Computed values

- Cd$_2$ZnS$_3$ [I-4m2, no. 119], uniaxially strained by +3% along [100]: PBEsol CBM effective mass 0.13 m₀
- ordered Ga$_{0.5}$Al$_{1.5}$O$_3$ [R3, no. 146]: PBE CBM effective mass 0.37 m₀
- MgCdHgSe$_3$ [P3m1, no. 156]: PBEsol+D3(BJ) CBM effective mass 0.05 m₀
- LaNbO$_4$ [P-4m2, no. 115], at the lattice parameters of YNbO$_4$: PBE CBM effective mass 0.78 m₀
- Na$_4$MoWO$_8$ [F-43m, no. 216]: PBEsol (remark: doubtful) CBM effective mass 7.35 m₀
- TaSbO5 [I4mm]: PBE CBM effective mass 0.84 m₀
- ordered Mg$_{0.5}$Zn$_{0.5}$O [P3m1, no. 156], +1% (0001) biaxial strain: LDA CBM effective mass 0.28 m₀
- BaSrHf2O6 [P4/mmm], -1% uniaxial strain along [001]: PBEsol CBM effective mass 0.47 m₀